Calculated properties

When gaseous GeH3(CF3) (name: (trifluoromethyl)germane) is calculated with binary-encounter-Bethe (BEB) theory on G0W0 levels//ωB97X-D3(BJ) (remark: not checked against measurements), the total electron-impact ionization cross section at 15 eV is 0.489 Å², the total electron-impact ionization cross section at 20 eV is 2.09 Å², the total electron-impact ionization cross section at 30 eV is 5.13 Å², the total electron-impact ionization cross section at 50 eV is 7.96 Å², the total electron-impact ionization cross section at 70 eV is 8.91 Å² and the total electron-impact ionization cross section at 100 eV is 9.11 Å².
We ran binary-encounter-Bethe (BEB) theory on Hartree-Fock orbitals with an ωB97M-V threshold on gaseous TaF5(NCMe) (name: (acetonitrile)pentafluorotantalum) (remark: not checked against measurements; its ionization threshold is unsure) and found that its total electron-impact ionization cross section at 15 eV is 0.0554 Å².
When gaseous TaF5(NHMe2) (name: (dimethylamine)pentafluorotantalum) is calculated with binary-encounter-Bethe (BEB) theory on G0W0 levels//ωB97X-D3(BJ) (remark: not checked against measurements), the total electron-impact ionization cross section at 15 eV is 0.308 Å², the total electron-impact ionization cross section at 20 eV is 3.25 Å², the total electron-impact ionization cross section at 30 eV is 8.80 Å², the total electron-impact ionization cross section at 50 eV is 14.5 Å², the total electron-impact ionization cross section at 70 eV is 16.7 Å² and the total electron-impact ionization cross section at 100 eV is 17.4 Å².